* CaSnSiO5 [C2/c]: r²SCAN cohesive energy per atom 5.78 eV/atom
* TbPO4 [I41/amd]: HSE06 (remark: of the electrons alone, at long wavelengths) refractive index n 1.74, optical birefringence 0.101 [measured: refractive index = 1.677 (at 589 nm, in the basal plane)]